Simulation summary

Crystal & Space group & System & Functional & Computed direct band gap [eV] \\
\hline
Sr3SbBr3 & Pm-3m, No. 221 & - & BLYP & 1.583 \\
Mg2CdZnSe4 & Cm, No. 8 & -0.8% biaxial strain parallel to (001) & DD-r2SCANH & 3.242 \\